First-principles data

## Ti$_4$CoCuAl$_4$ (space group P4mm), superlattice with 2/2 periodicity
GAM results
atomic volume: 14.8 Å³/atom

## SrSbO$_2$Cl (space group P2$_1$/m)
r²SCAN results
atomic volume: 21.4 Å³/atom

## La$_2$NiPtCu$_4$ (space group Pc), superlattice with 2/2 periodicity
PET-OMat-S (machine-learned potential) results
atomic volume: 19.0 Å³/atom

## ScCu$_2$Al$_3$ (space group P6/mmm)
GGA-PBEsol results
atomic volume: 15.5 Å³/atom